Simulation summary

compound; case; functional; remark; result
amorphous InGaZnO4 quenched at 3 K/ps; "Ga atom (bonded to 5 O; 2.23 Å from the defect) at an O vacancy holding one H (charge -1; as H on metal; the missing O was bonded to 1 In, 1 Ga and 2 Zn; nearest metals Zn at 1.6 Å, Zn at 1.9 Å, Ga at 2.2 Å, In at 2.6 Å and Ga at 3.0 Å)"; HSE06 on r2SCAN geometries; "such values missed their lab check; a learned potential made the glass; metals trap two of the electrons, and in HSE06 such forms are almost never as stable as charge +1"; ⁷¹Ga NMR quadrupolar coupling parameter C_Q 21.8 MHz
amorphous-phase Ga2O3; "Ga atom (bonded to 4 O; 3.59 Å from the defect) at an O vacancy holding one H (charge -1; as H on metal; the missing O was bonded to 3 Ga; nearest metals Ga at 1.1 Å, Ga at 1.6 Å, Ga at 2.5 Å, Ga at 3.1 Å and Ga at 3.4 Å)"; DFT-r2SCAN; "such values missed their lab check; a learned potential made the glass; metals trap two of the electrons, and in HSE06 such forms are almost never as stable as charge +1"; "⁷¹Ga NMR quadrupolar coupling parameter C_Q 16.6 MHz; quadrupole asymmetry parameter η 0.45"